With r2SCAN+rVV10, we obtain for a Janus monolayer of SnS-type Si₂STe with the SiS half above and the SiTe half below (uniform polarization reversal at fixed lattice, s is the path length over all atoms) (remark: not checked against measurements; the gap closes away from the polar form, so it's sensitive to the k-mesh) an E_rel at s = 2.81 Å (reference: s = 0) of 335.1 meV per 4-atom cell, an E_rel at s = 3.22 Å (reference: s = 0) of 348.0 meV per 4-atom cell, an E_rel at s = 3.56 Å (reference: s = 0) of 315.2 meV per 4-atom cell, an E_rel at s = 3.92 Å (reference: s = 0) of 420.1 meV per 4-atom cell, an E_rel at s = 4.31 Å (reference: s = 0) of 540.7 meV per 4-atom cell and an E_rel at s = 4.85 Å (reference: s = 0) of 206.6 meV per 4-atom cell.